Relaxed structures from a DFT study of randomly placed Ge atoms on Ir sites in Ir (Fm-3m); 2.9 per 100 lattice sites

They can include metastable forms, forms that only their symmetry keeps from distorting, and reference structures, such as a clean host or a free molecule. Many lattices were held, and may come from another functional. Learned potentials proposed many of the starting structures, and made any amorphous part.

A periodic cell (6 Ge and 202 Ir atoms), relaxed in PBEsol with the lattice free:
208
Lattice="3.8325 -9.5881 9.5893 3.8302 -7.6734 -11.5089 13.4184 5.7575 0.0026" pbc="T T T"
Ir 5.792 -7.703 -9.621
Ir 7.658 -5.748 -9.564
Ir 11.511 -5.744 -9.587
Ir 9.588 -3.828 -9.584
Ir 13.406 -3.826 -9.59
Ir 17.269 -3.833 -9.585
Ir 15.341 -1.924 -9.585
Ir 5.732 -9.594 -7.651
Ir 9.587 -9.591 -7.66
Ir 3.833 -7.67 -7.667
Ir 7.676 -7.669 -7.672
Ir 11.506 -7.667 -7.664
Ir 5.764 -5.762 -7.688
Ir 13.411 -5.75 -7.664
Ir 17.256 -5.767 -7.663
Ir 9.589 -5.746 -7.667
Ir 7.67 -3.823 -7.659
Ir 11.502 -3.825 -7.669
Ir 15.345 -3.846 -7.686
Ir 13.421 -1.919 -7.667
Ir 15.33 0.001 -7.664
Ir 9.58 -11.508 -5.757
Ir 7.669 -9.584 -5.761
Ir 5.747 -7.673 -5.755
Ir 9.582 -7.669 -5.751
Ir 13.411 -7.667 -5.756
Ir 17.25 -7.673 -5.753
Ir 3.847 -5.762 -5.775
Ir 15.333 -5.752 -5.755
Ir 5.745 -3.837 -5.754
Ir 9.586 -3.833 -5.753
Ir 13.419 -3.832 -5.758
Ir 7.676 -1.927 -5.777
Ir 11.497 -1.914 -5.751
Ir 15.338 -1.911 -5.751
Ir 13.406 0.003 -5.758
Ir 5.753 -11.516 -5.748
Ir 11.506 -9.586 -5.75
Ir 7.664 -5.75 -5.746
Ir 11.495 -5.747 -5.742
Ir 17.245 -3.834 -5.747
Ir 7.674 -0.012 -3.872
Ge 15.332 -0.013 -3.855
Ir 9.583 -13.424 -3.837
Ir 7.652 -11.5 -3.846
Ir 11.493 -11.5 -3.834
Ir 15.331 -11.5 -3.841
Ir 5.752 -9.598 -3.837
Ir 9.589 -9.595 -3.839
Ir 13.407 -9.588 -3.839
Ir 17.25 -9.588 -3.833
Ir 3.843 -7.673 -3.826
Ir 7.666 -7.673 -3.84
Ir 11.499 -7.67 -3.83
Ir 15.331 -7.671 -3.837
Ir 19.169 -7.68 -3.83
Ir 17.251 -5.757 -3.834
Ir 5.741 -5.746 -3.837
Ir 9.597 -5.745 -3.838
Ir 13.418 -5.749 -3.837
Ir 3.829 -3.851 -3.848
Ir 7.662 -3.842 -3.838
Ir 11.492 -3.833 -3.828
Ir 15.341 -3.827 -3.84
Ir 5.766 -1.918 -3.85
Ir 9.575 -1.916 -3.831
Ir 13.416 -1.923 -3.839
Ir 11.501 -0.005 -3.831
Ir 13.405 1.917 -3.836
Ge 3.83 -1.985 -1.993
Ir 5.82 0.046 -1.955
Ir 9.559 -15.316 -1.919
Ir 7.662 -13.413 -1.919
Ir 11.502 -13.424 -1.917
Ir 15.339 -13.394 -1.913
Ir 5.752 -11.517 -1.917
Ir 9.578 -11.508 -1.919
Ir 13.411 -11.505 -1.919
Ir 17.249 -11.508 -1.916
Ir 7.668 -9.589 -1.918
Ir 11.497 -9.582 -1.912
Ir 15.332 -9.583 -1.92
Ir 19.17 -9.592 -1.913
Ir 5.753 -7.674 -1.918
Ir 9.574 -7.664 -1.919
Ir 13.414 -7.667 -1.916
Ir 17.25 -7.672 -1.915
Ir 3.829 -5.759 -1.923
Ir 7.665 -5.759 -1.92
Ir 11.499 -5.755 -1.916
Ir 15.333 -5.749 -1.918
Ir 1.9 -3.852 -1.911
Ir 5.754 -3.834 -1.906
Ir 9.574 -3.831 -1.917
Ir 13.413 -3.832 -1.918
Ir 17.255 -3.835 -1.914
Ir 7.652 -1.907 -1.914
Ir 11.503 -1.926 -1.92
Ir 15.328 -1.925 -1.908
Ir 9.581 -0.005 -1.917
Ir 13.397 -0.01 -1.91
Ir 11.491 1.92 -1.913
Ir 13.42 3.832 -1.915
Ir 7.669 -15.345 0.002
Ir 9.58 -13.42 0.003
Ir 7.666 -11.505 0.002
Ir 11.497 -11.505 -0.001
Ir 15.328 -11.485 0.009
Ir 5.749 -9.595 0.002
Ir 9.582 -9.589 -0.001
Ir 13.421 -9.588 0.004
Ir 17.257 -9.587 0.001
Ir 3.837 -7.674 -0.003
Ir 7.669 -7.677 -0.003
Ir 11.493 -7.663 -0.001
Ir 15.331 -7.666 -0.004
Ir 19.17 -7.675 0.009
Ir 5.756 -5.752 0.007
Ir 13.417 -5.751 0.001
Ir 17.255 -5.756 -0.003
Ir 9.576 -5.74 -0.001
Ir 3.814 -3.884 -0.001
Ir 7.656 -3.823 0
Ir 11.492 -3.834 0
Ir 15.335 -3.844 0.006
Ir 1.902 -1.932 -0.005
Ir 9.566 -1.916 0.001
Ir 13.413 -1.929 0.002
Ir 5.565 -1.812 -0.012
Ir 0.018 -0.003 0
Ir 7.647 -0.014 0.015
Ir 11.491 -0.003 0.007
Ir 15.318 -0.009 -0.003
Ge 3.84 0.148 -0.007
Ir 9.571 1.921 -0.001
Ir 13.4 1.909 0.008
Ir 5.77 1.951 0.016
Ir 11.506 3.847 -0.003
Ir 7.667 -13.428 1.917
Ir 5.746 -11.5 1.914
Ir 9.577 -11.506 1.919
Ir 13.409 -11.501 1.924
Ir 7.666 -9.589 1.918
Ir 11.494 -9.579 1.916
Ir 15.326 -9.589 1.905
Ir 5.756 -7.674 1.925
Ir 9.577 -7.661 1.917
Ir 13.415 -7.665 1.918
Ir 17.242 -7.67 1.922
Ir 3.827 -5.76 1.922
Ir 7.662 -5.761 1.914
Ir 11.5 -5.75 1.918
Ir 15.34 -5.747 1.917
Ir 1.899 -3.849 1.915
Ir 5.755 -3.827 1.905
Ir 9.58 -3.828 1.916
Ir 13.417 -3.835 1.922
Ir 17.247 -3.825 1.92
Ir 7.644 -1.926 1.921
Ir 11.503 -1.913 1.926
Ir 15.335 -1.927 1.92
Ir 5.793 0.029 1.946
Ir 9.586 -0.003 1.916
Ir 13.414 -0.015 1.923
Ge 11.481 1.931 1.923
Ge 3.825 -1.994 1.986
Ir 5.749 -13.424 3.828
Ir 7.667 -11.507 3.84
Ir 5.747 -9.592 3.838
Ir 9.583 -9.586 3.833
Ir 13.42 -9.581 3.837
Ir 3.837 -7.667 3.833
Ir 7.664 -7.668 3.83
Ir 11.501 -7.663 3.836
Ir 15.333 -7.67 3.827
Ir 17.247 -5.756 3.83
Ir 5.745 -5.748 3.836
Ir 9.585 -5.741 3.828
Ir 13.417 -5.749 3.837
Ir 7.665 -3.838 3.836
Ir 11.5 -3.826 3.832
Ir 15.339 -3.835 3.845
Ir 9.572 -1.914 3.833
Ir 13.419 -1.916 3.841
Ir 11.499 -0.002 3.848
Ir 15.335 -0.004 3.846
Ir 3.826 -3.853 3.85
Ir 5.734 -11.525 5.739
Ir 9.577 -7.656 5.735
Ir 7.666 -5.742 5.743
Ir 11.5 -5.748 5.749
Ir 17.256 -3.831 5.748
Ir 7.676 -9.591 5.756
Ir 5.758 -7.678 5.759
Ir 13.42 -7.67 5.752
Ir 3.84 -5.767 5.766
Ir 15.338 -5.741 5.767
Ir 9.584 -3.836 5.753
Ir 13.425 -3.841 5.753
Ir 11.497 -1.924 5.756
Ir 15.333 -1.918 5.759
Ir 5.773 -9.609 7.684
Ir 3.835 -7.671 7.669
Ir 7.686 -7.673 7.666
Ge 11.512 -7.667 7.682
Ir 9.58 -5.744 7.669
Ir 13.417 -5.739 7.673
Ir 15.348 -3.815 7.67

A periodic cell (6 Ge and 202 Ir atoms), relaxed in PBEsol with the lattice free:
208
Lattice="3.832 -7.6703 -11.5081 -11.5043 3.8367 -7.6759 7.6675 11.5073 -3.8362" pbc="T T T"
Ir -1.924 3.845 -21.103
Ir -0.004 5.757 -21.098
Ir -5.762 -1.91 -19.187
Ir -3.833 0.001 -19.181
Ir -1.92 1.925 -19.181
Ir -3.838 3.837 -19.182
Ir -0.005 3.836 -19.188
Ir -1.922 5.755 -19.189
Ir 1.904 5.757 -19.17
Ir -0.009 7.678 -19.182
Ir -5.758 -3.833 -17.266
Ir -7.677 -1.919 -17.267
Ir -3.842 -1.918 -17.258
Ir -5.755 0.004 -17.265
Ir -1.92 -0.007 -17.251
Ir 1.907 0.001 -17.259
Ir -3.827 1.917 -17.27
Ir -0.011 1.921 -17.27
Ir 3.836 1.918 -17.261
Ir -1.918 3.846 -17.261
Ir 1.913 3.836 -17.264
Ir 5.744 3.838 -17.262
Ir -3.843 5.749 -17.265
Ir -0.004 5.755 -17.275
Ir 3.836 5.76 -17.264
Ir -1.93 7.671 -17.27
Ir 1.912 7.676 -17.264
Ir -0.01 9.591 -17.27
Ir -7.679 0.002 -15.359
Ir -3.832 0.004 -15.35
Ir 0.006 0.003 -15.353
Ir -5.752 1.914 -15.35
Ir -3.842 3.844 -15.36
Ir 1.916 5.739 -15.365
Ir -1.911 5.758 -15.351
Ir -3.84 7.673 -15.351
Ir -0.014 7.665 -15.357
Ir 1.908 9.591 -15.373
Ir -3.837 -3.835 -15.345
Ir -0.01 -3.83 -15.333
Ir -5.756 -1.915 -15.348
Ir -1.923 -1.913 -15.336
Ir 1.914 -1.918 -15.344
Ir 3.832 -0.002 -15.343
Ir -1.918 1.927 -15.341
Ir 1.914 1.922 -15.346
Ir 5.748 1.92 -15.343
Ir -0.003 3.834 -15.348
Ir 3.834 3.836 -15.347
Ir 7.673 3.829 -15.344
Ir 5.755 5.753 -15.35
Ir 3.822 7.682 -15.343
Ir -1.918 9.592 -15.343
Ir -5.767 0.016 -13.452
Ir -1.92 11.529 -13.453
Ir -0.007 -5.752 -13.42
Ir -1.918 -3.835 -13.435
Ir 1.917 -3.832 -13.426
Ir -3.842 -1.913 -13.426
Ir 0.001 -1.919 -13.427
Ir 3.833 -1.91 -13.422
Ir -9.585 0.005 -13.43
Ir -1.913 -0.007 -13.438
Ir 1.909 0.002 -13.426
Ir 5.752 0.004 -13.424
Ir -7.666 1.919 -13.432
Ir -3.831 1.931 -13.437
Ir -0.005 1.923 -13.423
Ir 3.833 1.921 -13.427
Ir 7.663 1.919 -13.421
Ir -5.755 3.836 -13.434
Ir -1.923 3.833 -13.44
Ir 1.917 3.843 -13.431
Ir 5.757 3.83 -13.426
Ir 9.582 3.838 -13.428
Ir -3.835 5.752 -13.43
Ir 0.003 5.758 -13.43
Ir 3.837 5.753 -13.433
Ir 7.662 5.752 -13.426
Ir -5.754 7.664 -13.427
Ir -1.915 7.665 -13.428
Ge 1.891 7.67 -13.403
Ir 5.736 7.668 -13.428
Ir -3.847 9.592 -13.445
Ir 0.006 9.589 -13.45
Ge -1.909 9.67 -11.582
Ir 1.907 -5.746 -11.51
Ir -0.001 -3.833 -11.502
Ir 3.84 -3.84 -11.513
Ir -1.918 -1.921 -11.508
Ir 1.913 -1.919 -11.509
Ir 5.753 -1.917 -11.507
Ir -7.667 0 -11.515
Ge -3.833 0.007 -11.521
Ir -0.006 0.003 -11.509
Ir 3.834 -0.006 -11.516
Ir -9.586 1.935 -11.525
Ir -5.746 1.912 -11.501
Ir -1.91 1.923 -11.515
Ir 1.916 1.919 -11.507
Ir 5.742 1.921 -11.504
Ir -7.669 3.848 -11.515
Ir -3.839 3.83 -11.512
Ir 0.009 3.843 -11.507
Ir 3.83 3.844 -11.513
Ir 7.672 3.836 -11.499
Ir -1.921 5.741 -11.522
Ir 1.91 5.736 -11.501
Ir 5.751 5.749 -11.511
Ir -5.756 5.754 -11.521
Ir 9.576 5.759 -11.511
Ir -3.819 7.684 -11.504
Ir -0.035 7.677 -11.472
Ir 3.83 7.667 -11.5
Ir 7.654 7.68 -11.512
Ir -5.738 9.591 -11.506
Ir 1.898 9.6 -11.511
Ir -3.844 11.53 -11.521
Ir 0.007 11.518 -11.511
Ir -1.914 13.422 -11.508
Ir 1.925 -3.836 -9.586
Ir -3.829 -1.916 -9.589
Ir -0.003 -1.926 -9.598
Ir 3.832 -1.914 -9.593
Ir -5.756 -0.024 -9.608
Ir -1.913 0 -9.586
Ir 1.915 -0.003 -9.592
Ir 5.746 0 -9.592
Ir -7.67 1.927 -9.605
Ir -3.828 1.929 -9.594
Ir -0.009 1.916 -9.583
Ir 3.835 1.918 -9.601
Ir -9.588 3.837 -9.595
Ir -5.756 3.834 -9.592
Ir -1.92 3.846 -9.592
Ir 1.93 3.821 -9.58
Ir 5.748 3.835 -9.594
Ir -3.841 5.74 -9.588
Ir 0.006 5.743 -9.584
Ir -7.663 5.756 -9.587
Ir 3.837 5.756 -9.589
Ir 7.666 5.755 -9.59
Ir -5.739 7.67 -9.595
Ir 1.912 7.68 -9.597
Ir 5.751 7.678 -9.588
Ir -7.663 9.592 -9.593
Ir -3.825 9.581 -9.599
Ir -0.014 9.585 -9.584
Ir 3.821 9.587 -9.591
Ir -1.916 11.501 -9.593
Ir 1.914 11.506 -9.579
Ir -0.009 13.437 -9.573
Ge -1.919 7.611 -9.537
Ir -1.916 -1.92 -7.673
Ir 1.915 -1.916 -7.678
Ir -3.841 -0.003 -7.685
Ir -0.001 0.002 -7.672
Ir 3.836 -0.001 -7.675
Ge -5.763 1.91 -7.673
Ir -1.933 1.921 -7.676
Ir 1.927 1.921 -7.682
Ir 5.746 1.918 -7.675
Ir -7.679 3.838 -7.672
Ir -3.832 3.844 -7.668
Ir -0.003 3.834 -7.672
Ir 3.841 3.839 -7.664
Ir -5.761 5.747 -7.679
Ir -1.913 5.745 -7.658
Ir 1.917 5.749 -7.673
Ir 5.745 5.754 -7.679
Ir -3.846 7.67 -7.663
Ir -0.002 7.659 -7.66
Ir 3.83 7.669 -7.675
Ir 7.654 7.675 -7.682
Ir -1.918 9.609 -7.66
Ir 1.911 9.582 -7.665
Ir 5.748 9.592 -7.67
Ir -0.004 11.508 -7.674
Ir 3.838 11.505 -7.668
Ir 0.008 -1.91 -5.75
Ir -1.928 -0.01 -5.755
Ir 1.911 -0.004 -5.76
Ge 0.007 1.916 -5.751
Ir 3.825 1.919 -5.759
Ir -5.749 3.841 -5.753
Ir 1.921 3.844 -5.753
Ir 0.004 5.746 -5.751
Ir -3.841 5.752 -5.76
Ir 3.844 5.759 -5.751
Ir 1.923 7.672 -5.753
Ir 5.745 7.667 -5.754
Ir 3.829 9.593 -5.761
Ir 7.671 9.583 -5.753
Ir 5.75 11.508 -5.757
Ir -3.825 1.914 -5.747
Ir -1.922 3.832 -5.739
Ir -0.006 0.002 -3.83
Ir -5.747 1.91 -3.849
Ir -1.917 1.923 -3.832
Ir 1.934 1.915 -3.829
Ir 0.006 3.843 -3.824
Ir 3.838 3.841 -3.835
Ir 1.921 5.754 -3.833
Ir 3.831 7.673 -3.841
Ir 5.743 9.596 -3.839
Ir -0.008 1.918 -1.931
Ir 1.922 3.838 -1.916
Ir -0.001 0 -0.005

A periodic cell (6 Ge and 202 Ir atoms), relaxed in PBEsol with the lattice free:
208
Lattice="-0.0003 11.5046 -7.6695 0 -7.6703 -11.5048 -15.354 0.0003 -0.0002" pbc="T T T"
Ir -11.529 1.907 -17.257
Ir -7.665 1.93 -17.256
Ir -3.836 1.909 -17.256
Ir -0.01 1.926 -17.253
Ir -13.441 3.827 -17.262
Ir -9.606 3.821 -17.262
Ir -5.748 3.824 -17.26
Ge -1.912 3.827 -17.258
Ir -13.442 -1.922 -15.33
Ir -11.515 0.001 -15.329
Ir -7.678 -0.005 -15.331
Ir -3.838 -0.005 -15.338
Ir 0.001 -0.003 -15.342
Ir -13.438 1.92 -15.339
Ir -9.596 1.915 -15.346
Ir -5.757 1.919 -15.335
Ir -1.921 1.912 -15.33
Ir -15.352 3.848 -15.334
Ir -11.514 3.839 -15.338
Ir -7.674 3.832 -15.331
Ir -3.847 3.839 -15.332
Ir -13.443 5.749 -15.342
Ir -9.605 5.751 -15.33
Ir -5.743 5.759 -15.341
Ir -1.919 5.753 -15.336
Ir -13.44 -3.836 -13.424
Ir -9.597 -3.841 -13.43
Ir -5.755 -3.844 -13.428
Ir -1.918 -3.831 -13.432
Ir -11.507 -1.918 -13.417
Ir -7.672 -1.911 -13.415
Ir -3.851 -1.919 -13.41
Ir -0.001 -1.917 -13.403
Ir -13.438 0.003 -13.431
Ir -9.599 0.004 -13.422
Ir -5.752 0.003 -13.426
Ir -1.92 -0.003 -13.421
Ir -11.519 1.923 -13.422
Ir -7.679 1.91 -13.421
Ir -3.837 1.917 -13.428
Ir 0 1.914 -13.43
Ir -13.435 3.828 -13.417
Ir -9.597 3.825 -13.418
Ir -5.761 3.828 -13.411
Ir -1.917 3.834 -13.425
Ir -11.528 5.756 -13.417
Ir -7.671 5.758 -13.433
Ir -3.835 5.755 -13.412
Ir 0.001 5.756 -13.42
Ir -5.76 7.665 -13.418
Ir -9.602 -5.752 -11.51
Ir -13.434 -5.75 -11.505
Ir -5.749 -5.75 -11.512
Ir -1.922 -5.746 -11.505
Ir -11.517 -3.837 -11.511
Ir -7.678 -3.833 -11.506
Ir -3.835 -3.84 -11.508
Ir 0.001 -3.844 -11.502
Ir -13.441 -1.915 -11.517
Ir -9.603 -1.92 -11.508
Ir -5.76 -1.92 -11.514
Ir -1.906 -1.909 -11.525
Ir -15.347 0.013 -11.501
Ir -11.518 0.012 -11.502
Ir -7.677 0.01 -11.506
Ir -3.843 0.011 -11.505
Ir -13.446 1.91 -11.503
Ir -9.595 1.926 -11.504
Ir -5.75 1.915 -11.506
Ir -1.92 1.918 -11.505
Ir -11.533 3.822 -11.512
Ir -7.667 3.829 -11.514
Ir -3.836 3.835 -11.508
Ir 0 3.832 -11.508
Ir -13.421 5.754 -11.508
Ge -9.594 5.767 -11.522
Ir -5.771 5.75 -11.494
Ir -1.921 5.757 -11.502
Ir -15.347 7.665 -11.503
Ir -11.527 7.672 -11.497
Ir -7.666 7.683 -11.5
Ir -3.841 7.667 -11.502
Ir -11.515 -5.752 -9.585
Ge -7.683 -5.757 -9.584
Ir -3.856 -5.75 -9.581
Ir -15.343 -5.748 -9.585
Ir -13.426 -3.829 -9.592
Ir -9.602 -3.834 -9.593
Ir -5.753 -3.826 -9.594
Ir -1.921 -3.838 -9.592
Ir -11.532 -1.918 -9.596
Ir -7.667 -1.933 -9.603
Ir -3.825 -1.916 -9.602
Ir -0.002 -1.921 -9.588
Ir -13.433 -0.008 -9.587
Ir -9.592 -0.004 -9.589
Ir -5.758 0.001 -9.59
Ir -1.926 -0.008 -9.589
Ir -11.518 1.912 -9.594
Ir -7.677 1.917 -9.585
Ir -3.836 1.917 -9.59
Ir -0.001 1.913 -9.587
Ir -13.437 3.837 -9.585
Ir -9.596 3.831 -9.591
Ir -5.757 3.837 -9.592
Ir -1.92 3.837 -9.587
Ir -11.52 5.745 -9.573
Ir -7.669 5.746 -9.585
Ir -3.84 5.748 -9.583
Ir -0.002 5.748 -9.596
Ir -13.438 7.67 -9.58
Ir -9.596 7.67 -9.583
Ir -5.754 7.671 -9.585
Ir -1.92 7.661 -9.589
Ir -11.508 9.59 -9.601
Ir -7.678 9.581 -9.595
Ir -3.847 9.589 -9.592
Ir -0.001 9.585 -9.595
Ir -11.519 -3.834 -7.669
Ir -7.677 -3.847 -7.657
Ir -3.836 -3.83 -7.672
Ir -0.001 -3.834 -7.671
Ir -13.431 -1.915 -7.665
Ge -9.586 -1.929 -7.659
Ge -5.771 -1.914 -7.664
Ir -1.923 -1.919 -7.664
Ir -11.522 0.004 -7.672
Ir -7.673 0.016 -7.671
Ir -3.836 0.001 -7.668
Ir -0.001 -0.002 -7.671
Ir -13.44 1.921 -7.673
Ir -9.603 1.912 -7.666
Ir -5.751 1.918 -7.675
Ir -1.917 1.921 -7.675
Ir -11.51 3.817 -7.676
Ir -7.678 3.826 -7.669
Ir -3.845 3.822 -7.669
Ir 0 3.819 -7.67
Ir -13.446 5.745 -7.67
Ir -9.593 5.754 -7.68
Ir -5.757 5.753 -7.664
Ir -1.917 5.751 -7.665
Ir -11.512 7.677 -7.683
Ir -7.679 7.675 -7.677
Ir -3.838 7.671 -7.673
Ir 0.001 7.675 -7.671
Ir -13.438 9.58 -7.676
Ir -9.596 9.59 -7.666
Ir -5.757 9.583 -7.672
Ir -1.92 9.574 -7.687
Ir -13.435 -3.834 -5.753
Ir -9.596 -3.83 -5.754
Ir -11.521 -1.919 -5.751
Ir 0 -1.917 -5.753
Ir -13.435 0.008 -5.753
Ir -9.594 0.012 -5.751
Ir -1.914 0.011 -5.751
Ir -13.438 3.83 -5.751
Ir -9.591 3.833 -5.755
Ir -1.916 3.835 -5.751
Ir -15.34 5.759 -5.765
Ge -11.518 5.763 -5.756
Ir -7.678 5.757 -5.757
Ir -3.845 5.754 -5.762
Ir -1.924 7.68 -5.751
Ir -1.919 -3.83 -5.744
Ir -7.677 -1.914 -5.728
Ir -3.833 -1.915 -5.75
Ir -5.765 0.013 -5.748
Ir -11.521 1.92 -5.745
Ir -7.671 1.912 -5.748
Ir -3.836 1.918 -5.746
Ir -0.007 1.913 -5.74
Ir -5.761 3.832 -5.749
Ir -13.422 7.669 -5.75
Ir -9.59 7.684 -5.747
Ir -5.767 7.669 -5.75
Ir -13.449 -1.913 -3.835
Ir -9.605 -1.916 -3.834
Ir -5.741 -1.909 -3.833
Ir -1.914 -1.922 -3.835
Ir -15.349 -0.005 -3.832
Ir -11.525 -0.006 -3.827
Ir -7.671 -0.007 -3.83
Ir -3.84 -0.005 -3.836
Ir -13.429 1.92 -3.83
Ir -9.595 1.922 -3.828
Ir -5.758 1.924 -3.827
Ir -1.926 1.913 -3.825
Ir -15.352 3.84 -3.837
Ir -11.518 3.834 -3.832
Ir -7.68 3.839 -3.83
Ir -3.837 3.844 -3.839
Ir -1.916 5.749 -3.834
Ir -9.597 5.753 -3.834
Ir -5.759 5.752 -3.837
Ir -13.435 0 -1.918
Ir -9.594 0.004 -1.91
Ir -5.762 0.008 -1.914
Ir -1.918 -0.002 -1.909
Ir -11.525 1.913 -1.918
Ir -7.68 1.919 -1.913
Ir -3.829 1.917 -1.924
Ir 0 1.918 -1.921
Ir -15.349 0.003 -0.009
Ir -11.522 0.001 -0.007
Ir -7.672 0.002 -0.004
Ir -3.838 -0.003 -0.005
